Formula, Symmetry, Case, Theory, Density of states within about 0.4 eV of the Fermi energy [states/eV per atom], Spin polarisation near the Fermi level [%], net spin magnetization integrated over the cell [Bohr magnetons], Highest spin moment of any atom [Bohr magnetons]
Mn2Au3Al intermetallic, "P4mm, no. 99", "Ag substitutional on Au (next to 4 Al, 1 Au and 5 Mn), site fraction 1/12", PBEsol, 0.573, -44.60, 31.78, 3.938